[r²SCAN] AgAs₅Ga₂Si₂ (space group Cc): lattice thermal conductivity in its best direction at 300 K by the Boltzmann equation in r2SCAN = 9.33 W/(m K), share of the lattice thermal conductivity in r2SCAN at 300 K that is left in grains of 50 nm = 31 %
[r²SCAN] O₁₀Ru₃Sr₄(100) (space group Cmce): surface energy = 0.7 J/m²
[r²SCAN] LuHf3Pt4Sn4 (space group P-43m), (110) surface: surface energy = 1.7 J/m²
[r2SCAN+U] AgLaMn₂O₉Sr₃ (space group P3): formation energy = -2.6 eV per atom
[r²SCAN] As₃B₄Si (space group I4̄2m): formation energy = 0.0 eV per atom
[r²SCAN] KLiNaP₇ (space group P1̄): formation energy = -0.4 eV per atom
[r2SCAN+rVV10] CuSeSi (space group P3̄m1): formation energy = -0.1 eV per atom
[r²SCAN] Mo₂O₄Rb (space group P1), temperature: 300: lattice thermal conductivity in its best direction at 300 K by the Boltzmann equation in r2SCAN = 6.96 W/(m K), mean lattice thermal conductivity with one isotope of each element at 300 K by the Boltzmann equation in r2SCAN = 5.33 W/(m K), share of the heat-carrying phonons' scattering that is by four-phonon collisions at 300 K by the Boltzmann equation in r2SCAN = 6.4 %, free path beyond which half of the heat is carried at 300 K by the Boltzmann equation in r2SCAN = 14.3 nm, lattice thermal conductivity along a at 300 K by the Boltzmann equation in r2SCAN = 6.94 W/(m K), lattice thermal conductivity along b at 300 K by the Boltzmann equation in r2SCAN = 6.51 W/(m K)
[r2SCANh] MnNi₃O₆ (space group R3): volume = 9 Å³ per atom
[GGA-PBEsol] AlNb₂V₃ (space group R3̄m): shear modulus = 71 GPa, Young's modulus = 187 GPa
[r2SCAN+rVV10] AlNaS₂ (space group Pbca): bulk modulus = 38 GPa
[r²SCAN] C₄HfMoTa₂ (space group R3̄m): bulk modulus = 315 GPa